Simulation summary

We ran GGA-PBE on Cu_{Ni} (next to 4 Co, 4 Mn and 4 Ni) in Mn2Co3Ni3 in P-4m2 (8.33% Cu) (remark: doubtful) and found that its net spin moment of the cell is 41.84 μB.

We ran LDA on P_{O} in MgO in Fm-3m (1 in 16) and found that its net spin moment of the cell is 1 μB and its largest spin moment on one atom is 0.711 μB.

When Cu_{Ni} in NiO in R-3m (1 in 14) is calculated with GGA-PBEsol, the net spin moment of the cell is 1 μB and the largest spin moment on one atom is 1.258 μB.

We ran GGA-PBE on a neutral Nb vacancy in TaNbO5 in Pm (28-atom cell) (remark: doubtful: the moment doesn't fit the electron count, so bands are partly filled on this k-mesh) and found that its net spin moment of the cell is 0.556 μB and its largest spin moment on one atom is 0.241 μB.

When As_{S} in S in P3_221 (1 in 27) is calculated with GGA-PBE, the net spin moment of the cell is 1 μB and the largest spin moment on one atom is 0.278 μB.

We ran optB88-vdW on Na_{As}[0] in Na3As in P6_3/mmc (24-atom cell) (remark: doubtful) and found that its net spin moment of the cell is 0.221 μB and its largest spin moment on one atom is 0.035 μB.

We ran LDA on v_{Te}[0] (next to 3 Bi) in MnBi2Te4 in R-3m (28-atom cell) and found that its net spin moment of the cell is 20 μB and its largest spin moment on one atom is 4.095 μB.

We ran rev-vdW-DF2 on C_{i}[0] in CrSiTe3 in R-3 (30-atom cell) and found that its net spin moment of the cell is 16 μB and its largest spin moment on one atom is 3.029 μB.

When v_{Zr}[0] in Ba2ZrTiO6 in Fm-3m (40-atom cell) is calculated with GGA-PBE (remark: doubtful: the moment doesn't fit the electron count, so bands are partly filled on this k-mesh), the net spin moment of the cell is 3.333 μB and the largest spin moment on one atom is 0.327 μB.

We ran PBE0 on Cl_{S} (site 3 of 3) in Hf3Zr2S3Se7 in P3m1 (1 in 9) (remark: doubtful) and found that its net spin moment of the cell is 0.500 μB and its largest spin moment on one atom is 0.117 μB.

We ran mBJ on N_{O} (next to 2 Al and 2 Y) in YAlO3 in R32 (16.7% N) and found that its net spin moment of the cell is 1 μB and its largest spin moment on one atom is 0.566 μB.

We ran WC on v_{Cu}[0] in CuFeMn2O6 in R3 (40-atom cell) and found that its net spin moment of the cell is 3 μB and its largest spin moment on one atom is 3.738 μB.

When P_{Cr}[0] in CrPS4 in C2/m (36-atom cell) is calculated with r2SCAN+rVV10, the net spin moment of the cell is 15 μB and the largest spin moment on one atom is 2.726 μB.

When Ga_{Zn} (site 2 of 2) in Zn3P2S8 in P-4n2 (1 in 6) is calculated with HSE (remark: doubtful), the net spin moment of the cell is 0.500 μB and the largest spin moment on one atom is 0.166 μB.

We ran LDA on v_{W}[0] in 2H-WSe2 in P6_3/mmc (under +0.5% of biaxial strain in the (0001) plane, 24-atom cell) (remark: doubtful: the moment doesn't fit the electron count, so bands are partly filled on this k-mesh) and found that its net spin moment of the cell is 0.653 μB and its largest spin moment on one atom is 0.117 μB.

When Al_{Ge} in SnGeS4 in I4_1/a (1 in 10) is calculated with PBE0 (remark: doubtful), the net spin moment of the cell is 1 μB.